Calculated properties

Formula & Symmetry & System & Functional & Remark & Result \\
\hline
tetragonal NiCaSb$_{2}$(100) slab & #129 & 10.8 Å film & HSE06 & doubtful: it includes the strain energy of another functional's geometry & surface energy 0.76 J/m2 \\
Ca2Cu4Zn3Al & P-4m2 & neutral Zn vacancy (5-fold site), 30-atom cell & r²SCAN+D3(BJ) & - & density of states within about 0.4 eV of the Fermi level 0.413 states/eV per atom \\